DFT results

polar orthorhombic (Pca21) Hf0.5Zr0.5O2 with Al on 6.25% of the cation sites and compensating vacancies on 1.56% of the O sites, (111) film at 0% biaxial strain, one quasi-random Hf15Zr15Al2O63 cell, uniform polarization reversal with the polar and spacer layers swapping roles / r²SCAN+rVV10 (remark: the band's highest image may be no saddle; another path to the same state is lower) / volume per cation site (at the transition state): 34.49 Å³ / computed band gap (at the transition state): 4.0 eV
Mg-Zr codoped zincblende AlN with 25% and 25% of the cations replaced, respectively, zero stress, one Al$_{24}$Mg$_{12}$Zr$_{12}$N$_{48}$ special quasirandom structure (SQS) / r²SCAN+rVV10 / volume per cation site: 24.36 Å³
polar orthorhombic (Pca21) HfO2 with Al on 12.5% of the cation sites and compensating vacancies on 3.12% of the O sites, (111) film at 0% biaxial strain, one quasi-random Hf28Al4O62 cell / r²SCAN+rVV10 (remark: a more distorted form of the stress-free polar phase is lower) / volume per cation site: 32.69 Å³ / mean polar displacement of the anions from their fluorite sites: 0.203 Å / mean in-plane stress (positive if tensile): -0.9 GPa
germanium-doped ZrO$_{2}$ in the polar Pca2_1 phase, Ge on 6.25% of cation sites, film orientation (001), biaxial strain 0%, one Zr$_{30}$Ge$_{2}$O$_{64}$ SQS, switching path: uniform, polar ↔ spacer layer swap / r²SCAN+rVV10 / volume per cation site (at the transition state): 33.86 Å³ / computed band gap (at the transition state): 4.5 eV
polar orthorhombic (Pca2_1) HfO$_{2}$, Y on 6.25% of cation sites, compensating O vacancies on 1.56% of O sites, uncompensated O vacancies on 3.12% of O sites, zero external stress, single Hf$_{30}$Y$_{2}$O$_{61}$ SQS cell, concerted ferroelectric switching via tetragonal geometry / r²SCAN+rVV10 (remark: an electronic state is unsure) / volume per cation site (at the transition state): 33.35 Å³ / computed band gap (at the transition state): 1.1 eV
polar o-phase (Pca21) HfO$_{2}$ containing uncompensated O vacancies at a site concentration of 1.56%, (111) film at +2% biaxial strain, Hf32O63 cell, uniform polarization reversal with oxygen crossing the cation planes, through Pbcm / r²SCAN+rVV10 / volume per cation site (at the transition state): 33.10 Å³ / computed band gap (at the transition state): 2.4 eV
zinc blende AlN with Ca on 4.17% of the cation sites and Zr on 4.17% of the cation sites, stress-free, one quasi-random Al44Ca2Zr2N48 cell / r²SCAN+rVV10 / volume per cation site: 21.68 Å³
wurtzite-structure AlN containing 25 at.% zinc and 25 at.% zirconium relative to total cations, zero stress, one Al$_{24}$Zn$_{12}$Zr$_{12}$N$_{48}$ SQS supercell, coherent switching path through the planar layered-hexagonal structure / r²SCAN+rVV10 / volume per cation site (at the transition state): 22.82 Å³ / c/a ratio (at the transition state): 1.282 / computed band gap (at the transition state): 1.1 eV
wurtzite AlN with Lu on 33.3% of the cation sites, stress-free, one quasi-random Al32Lu16N48 cell / r²SCAN+rVV10 / volume per cation site: 24.26 Å³ / c/a ratio: 1.543 / mean internal parameter u: 0.3923
scandium-doped wurtzite GaN (16.7% of cation sites) with dopants only in alternate basal planes, no external stress, supercell composition Ga$_{40}$Sc$_{8}$N$_{48}$ / r²SCAN+rVV10 / volume per cation site: 23.56 Å³ / c/a ratio: 1.609 / mean internal parameter u: 0.3799
polar o-Hf$_{0.5}$Zr$_{0.5}$O$_{2}$ co-doped on the cation sublattice with Lu (12.5%) and Ta (12.5%), zero stress, one Hf$_{12}$Zr$_{12}$Lu$_{4}$Ta$_{4}$O$_{64}$ special quasirandom structure (SQS) / r²SCAN+rVV10 / volume per cation site: 33.54 Å³ / mean polar displacement of the anions from their fluorite sites: 0.288 Å
charge-compensated Al/Sc co-doped polar orthorhombic Hf$_{0.5}$Zr$_{0.5}$O$_{2}$ (Pca2_1) with Al on 6.25% and Sc on 6.25% of cation sites and vacancies on 3.12% of O sites, σ = 0, Hf$_{14}$Zr$_{14}$Al$_{2}$Sc$_{2}$O$_{62}$ SQS (one configuration), lowest path found for P reversal of 32 f.u., no constraint on the path / r²SCAN+rVV10 (remark: a more distorted form of the stress-free polar phase is lower) / volume per cation site (at the transition state): 33.18 Å³ / computed band gap (at the transition state): 3.9 eV
Al$_{0.75}$Sc$_{0.25}$N, layered hexagonal, buckling suppressed by constraint, Ga dopant on 8.33% of cation sites, +2% biaxial strain relative to the wurtzite phase's (0001) plane, one Al$_{32}$Sc$_{12}$Ga$_{4}$N$_{48}$ SQS cell / r²SCAN+rVV10 / volume per cation site: 20.67 Å³ / c/a ratio: 1.343 / mean in-plane stress (positive if tensile): -15.5 GPa
tetragonal P42/nmc Hf$_{0.5}$Zr$_{0.5}$O$_{2}$ with Sc substituting 6.25% of the cation sites and charge-compensating vacancies on 1.56% of the O sites, lattice-matched to the polar phase's (001) plane under -3% biaxial strain, own minimum-energy orientation, cation disorder from a single Hf$_{15}$Zr$_{15}$Sc$_{2}$O$_{63}$ SQS / r²SCAN+rVV10 / volume per cation site: 32.36 Å³ / mean in-plane stress (positive if tensile): -9.2 GPa
B-doped wurtzite AlN with B on 16.7% of cation sites, zero stress, one Al$_{40}$B$_{8}$N$_{48}$ special quasirandom structure (SQS) / r²SCAN+rVV10 / volume per cation site: 19.10 Å³ / c/a ratio: 1.604 / mean internal parameter u: 0.3813
polar orthorhombic (Pca21) Hf$_{0.5}$Zr$_{0.5}$O$_{2}$ with Ca on 3.12% of the cation sites and compensating vacancies on 1.56% of the O sites, (111) layer, +1% biaxial strain, one quasi-random Zr$_{16}$Hf$_{15}$CaO$_{63}$ structure, lowest polarization-inversion path found with no constraint on the path, 32 formula units / r²SCAN+rVV10 / volume per cation site (at the transition state): 33.77 Å³ / computed band gap (at the transition state): 4.5 eV
Si-substituted Al$_{0.67}$Sc$_{0.33}$N in the rocksalt structure (cation-site occupancy: 6.25% Si, 2.08% compensating vacancies), zero stress, one Al$_{28}$Sc$_{16}$Si$_{3}$N$_{48}$ special quasirandom structure (SQS) / r²SCAN+rVV10 / volume per cation site: 18.59 Å³
polar orthorhombic (Pca21) HfO$_{2}$ with Mg on 3.12% of the cation sites and compensating vacancies on 1.56% of the O sites, film orientation (001), biaxial strain -1%, one Hf$_{31}$MgO$_{63}$ SQS, switching path: uniform, polar ↔ spacer layer swap / r²SCAN+rVV10 / volume per cation site (at the transition state): 32.65 Å³ / computed band gap (at the transition state): 4.6 eV
polar orthorhombic (Pca21) HfO$_{2}$, (101) orientation, -1% biaxial strain, uniform P reversal, +P → tetragonal → -P / r²SCAN+rVV10 / volume per cation site (at the transition state): 32.82 Å³ / computed band gap (at the transition state): 5.3 eV
titanium-doped HfO$_{2}$ in the polar Pca2_1 phase, Ti on 9.38% of cation sites, σ = 0, Hf$_{29}$Ti$_{3}$O$_{64}$ SQS (one configuration), lowest path found for P reversal of 32 f.u., no constraint on the path / r²SCAN+rVV10 (remark: the saddle is unconfirmed) / volume per cation site (at the transition state): 34.65 Å³ / computed band gap (at the transition state): 3.8 eV
antipolar orthorhombic (Pbca) HfO2 with Ca on 3.12% of the cation sites and compensating vacancies on 1.56% of the O sites, clamped to the polar phase's (001) plane at -1% biaxial strain, in its own lowest orientation, one quasi-random Hf31CaO63 cell / r²SCAN+rVV10 / volume per cation site: 32.80 Å³ / mean in-plane stress (positive if tensile): -3.3 GPa
AlN, layered hexagonal, buckling suppressed by constraint, Sc dopant on 27.1% of cation sites, -1% biaxial strain relative to the wurtzite phase's (0001) plane, one Al$_{35}$Sc$_{13}$N$_{48}$ SQS cell / r²SCAN+rVV10 / volume per cation site: 19.99 Å³ / c/a ratio: 1.414 / mean in-plane stress (positive if tensile): -35.2 GPa
nonpolar orthorhombic Pbcn polymorph of HfO$_{2}$ in which Nb occupies 6.25% of the metal positions and N occupies 3.12% of the anion positions, zero stress, one Hf$_{30}$Nb$_{2}$O$_{62}$N$_{2}$ special quasirandom structure (SQS) / r²SCAN+rVV10 / volume per cation site: 36.33 Å³
polar orthorhombic (Pca21) ZrO$_{2}$ with Sc on 6.25% of the cation sites and compensating vacancies on 1.56% of the O sites, (111) layer, -2% biaxial strain, one quasi-random Zr$_{30}$Sc$_{2}$O$_{63}$ structure, lowest polarization-inversion path found with no constraint on the path, 32 formula units / r²SCAN+rVV10 / volume per cation site (at the transition state): 33.36 Å³ / computed band gap (at the transition state): 4.2 eV